| Formula | Symmetry | System | Theory | Remark | Result |
|---|---|---|---|---|---|
| 4H-SiC slab with a bare (11-20) face | - | surface Si atom (bonded to 3 C, and to S of the adsorbate; 0.1 Å above the adsorbate-free surface's top heavy atom) beside reacted H2S (split into SH (on Si) and H (on C)), at a coverage of 0.93/nm² | r2SCAN+rVV10 | other products may be lower | shortest bond length Si-C 1.82 Å; longest bond length Si-C 1.92 Å; bond length Si-S (to the adsorbate) 2.14 Å |
| CH2CH2OH adsorbed on Mo(110) precovered with 1.7 PhEt per nm² | - | 1.75 nm² cell, PhEt: ethylbenzene | rev-vdW-DF2 | the search may have missed a lower arrangement of the layer | shortest bond from adsorbate C to surface Mo 2.35 Å; shortest bond from adsorbate H to surface Mo 2.15 Å; shortest bond from adsorbate O to surface Mo 2.25 Å; longest C-H bond length within the adsorbate 1.13 Å; C-C bond length within the adsorbate 1.51 Å; C-O bond length within the adsorbate 1.48 Å |
| rock-salt magnesium oxide | - | point defect Ge_Mg, charge +1, spin 1/2, about Oh symmetry, nucleus: O with 1 Ge at 2.08 Å and 5 Mg at 2.13 to 2.15 Å, 2.08 Å from the atom with the most spin, mean of 6 alike | hybrid DFT (HSE06) | this charge is never the stable one | principal ¹⁷O hyperfine value (smallest in size) -76.8 MHz; principal ¹⁷O hyperfine value (middle in size) -76.8 MHz; principal ¹⁷O hyperfine value (largest in size) -122 MHz; core-polarization part of the isotropic ¹⁷O hyperfine coupling 11.1 MHz |
| β-Si3N4(0001) with 6.0 NH2 and 6.0 NH per nm² | - | etch step (*N)2(*NH)Ge(NH2) + HF(g) + H2O(g) → (*N)2(*NH)GeF + H2O(g) + NH3(g) (HF replacing NH2, with H2O as the proton's relay; Ge in place of the reacting Si atom), 1.50 nm² cell | HSE06-D3(BJ)//r2SCAN+rVV10 with a ωB97M-V cluster correction | not checked against measurements | co-adsorption energy of both molecules before reaction (negative if bound) -1.41 eV |
| CH2C(O)CC(CH)O* dissociation into CH2C(O)CCO* and CH* on O-precovered Ir(211) (3.7 O/nm²) | - | A = 1.09 nm² | harmonic transition-state theory on RPBE//rev-vdW-DF2 | - | log10 of the forward rate constant in s⁻¹ (200 °C) 2.5; log10 of the forward rate constant in s⁻¹ (300 °C) 4.7; log10 of the forward rate constant in s⁻¹ (400 °C) 6.2; log10 of the backward rate constant in s⁻¹ (300 °C, per site at unit coverages) -0.9 |
| gas-phase protonolysis TS for SiHF(CH3)2 + HF → SiHF2CH3 + CH4 | - | singlet-state reaction | ωB97X-D3(BJ) | - | Si-C distance (breaking bond) 2.10 Å; Si-C Mayer bond order (breaking bond) 0.68; H-F distance (breaking bond) 1.23 Å; H-F Mayer bond order (breaking bond) 0.35; Si-F distance (forming bond) 1.97 Å; Si-F Mayer bond order (forming bond) 0.50 |
| tantalum nitride | P-62m | potassium diffusion via vacancies, replacing tantalum, with a tantalum-site vacancy as its partner | DFT (r2SCAN) | - | Bader charge of K (at the transition state) 0.58 e; magnetic moment of K (at the transition state) 0 μB; relaxation volume (at the transition state) 7.6 Å³; shortest K-N distance (at the transition state) 2.33 Å; shortest K-Ta distance (at the transition state) 2.91 Å |
| ZrSiO4 | I41/amd | N on O's site next to Y on Zr's site, charge 0, spin 1, about Cs symmetry, nucleus: Si with 3 O at 1.58 to 1.60 Å and 1 N at 1.78 Å, 1.78 Å from the atom with the most spin | DD-PBE0 on HSE06 geometries | the isotropic part lacks core polarization | isotropic ²⁹Si hyperfine coupling a 25.1 MHz; axial ²⁹Si hyperfine coupling b (A∥ = a + 2b) -0.35 MHz |
| trinickel silicide | Pm-3m | point defect Au_Ni, rich limits from the elemental reference phases or the onset of spontaneous vacancy formation, neglecting secondary compound phases | PBEsol on r2SCAN geometries | not checked against measurements | solution energy (Ni-rich, Au from bulk Au) 1.37 eV; solution energy (Si-rich, Au from bulk Au) 0.67 eV |
| amorphous ternary oxide containing indium and gallium in a mole ratio of 3 to 1 | - | In atom (bonded to 6 O; to 5 O without the defect; 2.49 Å from the defect) at two interstitial H from a split H2 (charge 0; as one H on metal and a hydroxyl; the metals nearest to either H are In at 1.9 Å, In at 2.4 Å, Ga at 2.4 Å, In at 2.5 Å and In at 2.9 Å) | HSE06 on r2SCAN geometries | such values missed their lab check, which had only other elements; a learned potential made the glass | quadrupole coupling C_Q of ¹¹⁵In -159 MHz |
| zirconium disilicide | Cmcm | point defect Ir_Si, lowest-energy inequivalent site, rich limits bounded by the elemental phases or spontaneous vacancy formation, competing compounds not considered | PBEsol on r2SCAN geometries | not checked against measurements | solution energy (Zr-rich, Ir from bulk Ir) -1.12 eV; solution energy (Si-rich, Ir from bulk Ir) 0.02 eV |
| amorphous ternary oxide containing gallium and zinc in a mole ratio of 1 to 1 | - | Ga atom (bonded to 4 O; 3.49 Å from the defect) at an O vacancy (charge +2; the missing O was bonded to 2 Ga and 1 Zn; nearest metals Ga at 2.7 Å, Ga at 3.2 Å, Ga at 3.3 Å, Zn at 3.4 Å and Ga at 3.5 Å) | HSE06 on r2SCAN geometries | such values missed their lab check; a learned potential made the glass; includes a lasting rearrangement of the glass | quadrupole coupling C_Q of ⁷¹Ga 12.9 MHz |